Simulation summary

At the r2SCAN+rVV10 level, triclinic C28H14I2N4S12 (P-1) shows a spin polarization of the current of 29 %.
At the r2SCAN level, La4SnSi (P21/m) shows a spin polarization of the current of -17 %.
At the r2SCAN level, orthorhombic Sr6NiZn (Amm2) shows a spin polarization of the current of 3 %.